compound; theory; remark; calculated Tauc gap energy ET [eV]; n at 633 nm
amorphous titanium scandium tantalum aluminum oxide (Ti0.3Sc0.25Ta0.23Al0.22O1.88); r2SCAN with HSE06's shift; a learned potential made the glass; 4.337; 2.114